Calculated properties

## a free-standing (-101) film of 8 cation layers cut from monoclinic (P21/c) Hf0.5Zr0.5O2, Hf and Zr in alternate planes, with 3 × (O replaced by NH) on each face per 35 Å² cell
HSE06 on r2SCAN+rVV10 geometries results
remark: not checked against measurements; sensitive to the arrangement of H
absolute difference in E_vac between the top and bottom surfaces: 0.01 eV
change in ionization potential relative to the bare film (from the bulk VBM, averaged over both surfaces): -1.27 eV

## a free-standing (001) film of 6 cation layers cut from monoclinic (P21/c) HfO2, with 2 × (O replaced by NH) on each face per 26 Å² cell
HSE06 on r2SCAN+rVV10 geometries results
remark: not checked against measurements; sensitive to the arrangement of H
absolute difference in E_vac between the top and bottom surfaces: 0.00 eV
change in ionization potential relative to the bare film (from the bulk VBM, averaged over both surfaces): -2.04 eV

## a free-standing (101) film of 2 cation layers cut from tetragonal (P42/nmc) ZrO2, indexed on a 3.6 × 3.6 × 5.2 Å cell, with 4 H2O taken up on each face per 45 Å² cell
PBEsol on r2SCAN+rVV10 geometries results
remark: not checked against measurements; sensitive to the arrangement of H
absolute difference in E_vac between the top and bottom surfaces: 0.00 eV